DFT results

| crystal | symmetry | case | lab value | method | remark | result |
|---|---|---|---|---|---|---|
| Co2ZrSi2 | I4/mmm | substitutional tungsten on the zirconium site, substituted fraction x = 1/5 | - | TM | - | ΔE_sub 3.3 eV |
| rhombohedral perovskite LaCuO3 | - | - | - | r2SCAN+SOC | - | density of states within about 0.4 eV of the Fermi energy 0.242 states/eV per atom |
| TiWMoAl | F-43m | - | - | r²SCAN | - | density of states within about 0.2 eV of the Fermi energy 1.062 states/eV per atom; mean Fermi velocity ⟨vF⟩ 2.581 10⁵ m/s |
| atokite (Pd3Sn) | - | substitutional platinum on the palladium site, substituted fraction x = 1/24 | - | DFT-LDA | doubtful: it includes the strain energy of another functional's geometry | ΔE_sub 0.1 eV |
| CaHfIr | P4/nmm | - | - | r²SCAN | - | lattice constant a 4.506 Å; c 7.214 Å; calculated density 9.315 g cm⁻³; average nearest-neighbor distance 2.824 Å; closest atom–atom distance 2.650 Å |
| wolframite NiWO4 | - | substitutional aluminum on the nickel site, substituted fraction x = 1/4 | - | r2SCAN+rVV10 | not the ground state; doubtful: it includes the strain energy of another functional's geometry | ΔE_sub -3.8 eV |
| Mg4La3Ag4 | Immm | - | - | GGA-PBEsol | - | formation enthalpy -0.2 eV atom⁻¹ |
| TlBr2I | C2/m | Se substituting for Br, 1 in 16 | - | PBEsol+SOC | doubtful: the moment doesn't fit the electron count, so bands are partly filled on this k-mesh | total spin moment ms of the cell 0.594 μ_B; highest spin moment of any atom 0.188 μ_B; largest magnitude of the atomic orbital moment μL 0.008 μ_B |
| Ag7Cu2In3 | Pm | - | - | HSEsol | - | density of states within about 0.4 eV of the Fermi energy 0.240 states/eV per atom |
| CrB-type TaB | - | substitutional chlorine on the boron site, doped with 12.5% chlorine | - | DFT-LDA | - | density of states within about 0.4 eV of the Fermi energy 0.334 states/eV per atom |
| In2Al3P3As2 | Imm2 | - | - | r²SCAN | doubtful | electron effective mass 0.23 m0 |
| TiSnS4 | P21/c | (001) surface plane, film 9.1 angstroms in thickness | - | HISS | doubtful: it includes the strain energy of another functional's geometry | surface energy γ -0.4 J m-2 |
| InAlPSb | P3m1 | (11-20) surface plane, film 6.3 angstroms in thickness | - | mBEEF | - | ionisation energy 5.4 eV |
| La2GaTe | R-3m | - | - | GGA-PBEsol | - | compression modulus 55 GPa |
| Au6CuAl2 | Fmmm | (001) surface plane, film 12.4 angstroms in thickness | - | GGA-PBEsol | - | calculated energy band gap 0.0 eV |
| In | P63/m | (10-11) surface plane, film 8.2 angstroms in thickness | In (I4/mmm): mean surface energy 0.63 J/m² (generally measured just below the melting point) | PET-OMat-S (machine-learned potential) | - | surface energy γ 0.3 J m-2 |